formula & symmetry & method & remark & result \\
\hline
ScInSSe & R3m, no. 160 & MACE-MPA-0 (machine-learned potential) & - & elastic stiffness coefficient c$_{44}$ 11.84 GPa; Hill-averaged Poisson ratio 0.248; longitudinal acoustic velocity (polycrystalline average) 3.388 km/s; v$_t$ (polycrystal) 1.960 km/s; θ$_D$ from the mean sound velocity 222.8 K \\
LiInS$_2$ & R3m, no. 160 & PET-OMat-S (machine-learned potential) & - & elastic stiffness coefficient c$_{44}$ 11.08 GPa; Hill-averaged Poisson ratio 0.296; longitudinal acoustic velocity (polycrystalline average) 3.985 km/s; v$_t$ (polycrystal) 2.147 km/s; θ$_D$ from the mean sound velocity 249.3 K \\
ScZrNi$_2$ & P4/mmm, no. 123 & MACE-MPA-0 (machine-learned potential) & - & elastic stiffness coefficient c$_{44}$ 36.21 GPa; Hill-averaged Poisson ratio 0.341; longitudinal acoustic velocity (polycrystalline average) 5.046 km/s; v$_t$ (polycrystal) 2.481 km/s; θ$_D$ from the mean sound velocity 325.6 K \\
GaIn$_3$N$_3$As & P3m1, no. 156 & DFT (PBEsol) & - & elastic stiffness coefficient c$_{44}$ 15.10 GPa; Hill-averaged Poisson ratio 0.381; longitudinal acoustic velocity (polycrystalline average) 4.657 km/s; v$_t$ (polycrystal) 2.044 km/s; θ$_D$ from the mean sound velocity 267.6 K \\
ZrTiRh & P4/nmm, no. 129 & PET-OMat-S (machine-learned potential) & - & elastic stiffness coefficient c$_{44}$ 63.06 GPa; Hill-averaged Poisson ratio 0.342; longitudinal acoustic velocity (polycrystalline average) 5.216 km/s; v$_t$ (polycrystal) 2.555 km/s; θ$_D$ from the mean sound velocity 329.2 K \\
FePtNi$_2$N & P4/mmm, no. 123 & MACE-MPA-0 (machine-learned potential) & not the ground state & elastic stiffness coefficient c$_{44}$ 86.45 GPa; frequency of the highest optical mode at Γ in the computed cell 464.7 1/cm; Hill-averaged Poisson ratio 0.321; longitudinal acoustic velocity (polycrystalline average) 5.035 km/s; v$_t$ (polycrystal) 2.583 km/s; θ$_D$ from the mean sound velocity 387.0 K \\
WCuAl4 & I4/mmm & PET-MAD-S 1.6 (machine-learned potential) & - & elastic stiffness coefficient c$_{44}$ 75.36 GPa; Hill-averaged Poisson ratio 0.277; longitudinal acoustic velocity (polycrystalline average) 5.593 km/s; v$_t$ (polycrystal) 3.105 km/s; θ$_D$ from the mean sound velocity 396.0 K \\
Al4P2AsSb & R3m & PET-OMAD-S (machine-learned potential) & - & elastic stiffness coefficient c$_{44}$ 31.36 GPa; Hill-averaged Poisson ratio 0.291; empirical Vickers hardness estimate 5.029 GPa; longitudinal acoustic velocity (polycrystalline average) 5.839 km/s; v$_t$ (polycrystal) 3.172 km/s; θ$_D$ from the mean sound velocity 370.6 K \\
Nb$_2$Pt & I4/mcm, no. 140 & PET-MAD-S 1.6 (machine-learned potential) & - & elastic stiffness coefficient c$_{44}$ 76.68 GPa; Hill-averaged Poisson ratio 0.350; longitudinal acoustic velocity (polycrystalline average) 5.172 km/s; v$_t$ (polycrystal) 2.483 km/s; θ$_D$ from the mean sound velocity 318.8 K \\
Zr2SnN & R3m & PET-OMat-S (machine-learned potential) & - & elastic stiffness coefficient c$_{44}$ 82.41 GPa; Hill-averaged Poisson ratio 0.285; longitudinal acoustic velocity (polycrystalline average) 5.531 km/s; v$_t$ (polycrystal) 3.030 km/s; θ$_D$ from the mean sound velocity 388.1 K \\
ScZr$_2$N$_3$ & P$\bar{3}$m1, no. 164 & PET-MAD-S 1.6 (machine-learned potential) & - & elastic stiffness coefficient c$_{44}$ 169.7 GPa; Hill-averaged Poisson ratio 0.214; longitudinal acoustic velocity (polycrystalline average) 8.052 km/s; v$_t$ (polycrystal) 4.858 km/s; θ$_D$ from the mean sound velocity 701.5 K \\
HfZr5N6 & P-6m2 & PET-MAD-S 1.6 (machine-learned potential) & - & elastic stiffness coefficient c$_{44}$ 143.2 GPa; Hill-averaged Poisson ratio 0.213; longitudinal acoustic velocity (polycrystalline average) 7.450 km/s; v$_t$ (polycrystal) 4.497 km/s; θ$_D$ from the mean sound velocity 647.7 K \\
Cu$_6$InSn & P$\bar{6}$m2, no. 187 & MACE-MPA-0 (machine-learned potential) & - & elastic stiffness coefficient c$_{44}$ 38.90 GPa; Hill-averaged Poisson ratio 0.353; longitudinal acoustic velocity (polycrystalline average) 4.138 km/s; v$_t$ (polycrystal) 1.972 km/s; θ$_D$ from the mean sound velocity 271.2 K \\
Ti$_2$CO & P$\bar{3}$m1, no. 164 & SevenNet-0 (machine-learned potential) & - & elastic stiffness coefficient c$_{44}$ 85.27 GPa; Hill-averaged Poisson ratio 0.332; longitudinal acoustic velocity (polycrystalline average) 7.837 km/s; v$_t$ (polycrystal) 3.929 km/s; θ$_D$ from the mean sound velocity 604.5 K \\
ScCd$_2$ & P6/mmm, no. 191 & PET-OMAD-S (machine-learned potential) & - & elastic stiffness coefficient c$_{44}$ 25.08 GPa; Hill-averaged Poisson ratio 0.282; longitudinal acoustic velocity (polycrystalline average) 4.029 km/s; v$_t$ (polycrystal) 2.219 km/s; θ$_D$ from the mean sound velocity 267.4 K \\
KCdPO$_4$ & I$\bar{4}$, no. 82 & MACE-MPA-0+D3(BJ) (machine-learned potential) & - & elastic stiffness coefficient c$_{44}$ 3.65 GPa; Hill-averaged Poisson ratio 0.419; longitudinal acoustic velocity (polycrystalline average) 4.199 km/s; v$_t$ (polycrystal) 1.565 km/s; θ$_D$ from the mean sound velocity 201.3 K \\